DFT results

* Cr2Ga7Ge (R-3m): r2SCAN meta-GGA mass density 6.33 g/cm^3, crystal binding energy relative to isolated atoms 3.15 eV atom⁻¹, density of states at the Fermi energy 0.209 per eV per atom
* GeRu2O5 (P63/mmc): r2SCAN meta-GGA mass density 6.58 g/cm^3, signed distance to the hull of all other phases (positive above) 314 meV/atom, crystal binding energy relative to isolated atoms 4.87 eV atom⁻¹, density of states at the Fermi energy 0.19 per eV per atom
* YAl4N5 (Pca21): r2SCAN+rVV10 mass density 3.89 g/cm^3, signed distance to the hull of all other phases (positive above) 41 meV/atom, crystal binding energy relative to isolated atoms 6.04 eV atom⁻¹
* TiO2 (titanium(IV) oxide) (P63/mmc): r2SCAN+rVV10 mass density 3.95 g/cm^3, crystal binding energy relative to isolated atoms 6.24 eV atom⁻¹; vs experimental value: TiO2 (phase not stated): cohesive energy = 6.62 eV per atom; TiO2 (rutile, P42/mnm): density = 4.25 g/cm³
* TaIrGe (F-43m): r2SCAN meta-GGA mass density 13.82 g/cm^3, signed distance to the hull of all other phases (positive above) -194 meV/atom, crystal binding energy relative to isolated atoms 6.99 eV atom⁻¹
* Hf3Ta2Ga2Si (Cmcm): r2SCAN meta-GGA mass density 12.32 g/cm^3, crystal binding energy relative to isolated atoms 6.29 eV atom⁻¹, density of states at the Fermi energy 0.319 per eV per atom
* half-Heusler TiIrAs (F-43m): DFT (PBEsol) mass density 10.33 g/cm^3, signed distance to the hull of all other phases (positive above) -9 meV/atom
* A15 W3Si (Pm-3n): r2SCAN meta-GGA mass density 16.22 g/cm^3, crystal binding energy relative to isolated atoms 7.20 eV atom⁻¹, density of states at the Fermi energy 0.382 per eV per atom; vs experimental value: density = 16.2 g/cm³ (X-ray)
* Hf2Mn4Zn3C3 (Cmcm): r2SCAN meta-GGA mass density 8.95 g/cm^3, signed distance to the hull of all other phases (positive above) 89 meV/atom, crystal binding energy relative to isolated atoms 4.76 eV atom⁻¹, density of states at the Fermi energy 0.14 per eV per atom
* tetragonal yttrium orthoniobate: r2SCAN meta-GGA mass density 5.50 g/cm^3, signed distance to the hull of all other phases (positive above) -110 meV/atom, crystal binding energy relative to isolated atoms 7.11 eV atom⁻¹; vs experimental value: density = 5.7 g/cm³ (fergusonite, tetragonal, natural mineral)
* CoGaGe2 (P4/nmm): r2SCAN meta-GGA mass density 7.22 g/cm^3, signed distance to the hull of all other phases (positive above) 105 meV/atom, crystal binding energy relative to isolated atoms 3.83 eV atom⁻¹, density of states at the Fermi energy 0.49 per eV per atom
* CoIn2Te4 (P3m1): r2SCAN+rVV10 mass density 5.97 g/cm^3, signed distance to the hull of all other phases (positive above) 122 meV/atom, crystal binding energy relative to isolated atoms 3.12 eV atom⁻¹
* BaCaSi (Pnma): r2SCAN meta-GGA mass density 3.44 g/cm^3, signed distance to the hull of all other phases (positive above) -39 meV/atom, crystal binding energy relative to isolated atoms 3.46 eV atom⁻¹
* Cr7N (C2/m): r2SCAN meta-GGA mass density 6.32 g/cm^3, signed distance to the hull of all other phases (positive above) 121 meV/atom, crystal binding energy relative to isolated atoms 3.74 eV atom⁻¹, density of states at the Fermi energy 0.17 per eV per atom
* K3BaY3Te7 (P3m1): r2SCAN meta-GGA mass density 4.51 g/cm^3, signed distance to the hull of all other phases (positive above) 60 meV/atom, crystal binding energy relative to isolated atoms 4.02 eV atom⁻¹
* ZrTi2Cr3Ge3 (Amm2): r2SCAN meta-GGA mass density 6.57 g/cm^3, signed distance to the hull of all other phases (positive above) 58 meV/atom, crystal binding energy relative to isolated atoms 4.59 eV atom⁻¹, density of states at the Fermi energy 0.41 per eV per atom
* GdNi3O6 (P21/c): r2SCAN+U mass density 6.09 g/cm^3
* Ce2ReIr3 (P63/mmc), no spin: r2SCAN meta-GGA mass density 15.79 g/cm^3, crystal binding energy relative to isolated atoms 6.80 eV atom⁻¹, density of states at the Fermi energy 1.193 per eV per atom
* CuGe2Sb2 (P4/mmm): r2SCAN+rVV10 mass density 6.95 g/cm^3, signed distance to the hull of all other phases (positive above) 218 meV/atom, crystal binding energy relative to isolated atoms 3.35 eV atom⁻¹, density of states at the Fermi energy 0.42 per eV per atom
* Sr3(AsO4)2 (R-3m): r2SCAN+rVV10 mass density 5.04 g/cm^3, signed distance to the hull of all other phases (positive above) -174 meV/atom, crystal binding energy relative to isolated atoms 5.26 eV atom⁻¹
* Sr4NiO5 (P-3m1): r2SCAN+U mass density 4.64 g/cm^3, signed distance to the hull of all other phases (positive above) 170 meV/atom
* CoNi2B (Pnma): DFT (PBEsol) mass density 8.56 g/cm^3, signed distance to the hull of all other phases (positive above) 52 meV/atom, density of states at the Fermi energy 1.07 per eV per atom
* Ti2Ni4P3 (Pnma): r2SCAN+rVV10 mass density 6.56 g/cm^3, signed distance to the hull of all other phases (positive above) 9 meV/atom, crystal binding energy relative to isolated atoms 5.40 eV atom⁻¹, density of states at the Fermi energy 0.67 per eV per atom
* Be(SCN)2 (P-4m2): r2SCAN+rVV10 mass density 1.98 g/cm^3, signed distance to the hull of all other phases (positive above) 312 meV/atom, crystal binding energy relative to isolated atoms 5.06 eV atom⁻¹